Computed values

CHCHCC(O)CH2CH2CC(ads) → CCHCC(O)CH2CH2CC(ads) + H(ads) on the Ir(100) surface / r2SCAN+rVV10//rev-vdW-DF2 (remark: not checked against measurements) / reaction energy relative to isolated adsorbed species, without coadsorbate interactions 0.44 eV